{"formula": "Au2AgZn", "sg": "Fm-3m", "case": "at 16 GPa", "xc": "PBEsol", "lowest optical-branch frequency at the BZ center (negative for an imaginary mode) [cm^-1]": 117.2}
{"formula": "Al₂P₂Sr", "sg": "R3̄m, #166", "case": "on the lattice of SrIn2P2", "xc": "r2SCAN", "lowest optical-branch frequency at the BZ center (negative for an imaginary mode) [cm^-1]": 98.59}
{"formula": "HfMnRuRh", "sg": "F-43m", "xc": "PBEsol", "lowest optical-branch frequency at the BZ center (negative for an imaginary mode) [cm^-1]": 160.6}
{"formula": "In₂SSn", "sg": "I4̄2d, #122", "xc": "PET-OMat-S (machine-learned potential)", "lowest optical-branch frequency at the BZ center (negative for an imaginary mode) [cm^-1]": 33.27}